Calculated properties

At the rev-vdW-DF2 level, c-C(CHC)CHCHCHCH/Ru(0001) shows a shortest interfacial C–Ru bond, adsorbate C to surface Ru of 2.01 Å and a length of the longest C-C bond within the adsorbed species of 1.48 Å.